ZrTlS2Cl in P2_1/m by r2SCAN+SOC → r2SCAN gap with the coupling 1.42 eV
ZnSe in R3m by r2SCAN+SOC → r2SCAN gap with the coupling 1.79 eV; vs experiment: ZnSe (F-43m): band gap 2.67 eV (300 K, direct)
SnMg3Cs2As4 in Cm by r2SCAN+SOC → r2SCAN gap with the coupling 0.00 eV
FrH2Cl3 in C2/c by r2SCAN+SOC → r2SCAN gap with the coupling 5.92 eV
C14H21BrO3 in P21 by r2SCAN+SOC → r2SCAN gap with the coupling 4.49 eV
SnPbCa2Te4 in I4/mmm by r2SCAN+SOC → r2SCAN gap with the coupling 0.00 eV
LaAcAs2O8 in I-4m2 by r2SCAN+SOC → r2SCAN gap with the coupling 4.71 eV
KB5O7(OH)2·H2O in P2_1/c by r2SCAN+SOC → r2SCAN gap with the coupling 6.95 eV
MgSiO3 perovskite by r2SCAN+SOC → r2SCAN gap with the coupling 6.88 eV; vs experiment: MgSiO3 (enstatite, Pbca): band gap 8.8 eV (300 K, normal-incidence specular reflectance)
CdCl6 in P-1 by r2SCAN+SOC → r2SCAN gap with the coupling 2.67 eV
BaP3 in C2/m by r2SCAN+SOC → r2SCAN gap with the coupling 0.14 eV
Pd5Ba6O15 in C2 by r2SCAN+SOC → r2SCAN gap with the coupling 1.41 eV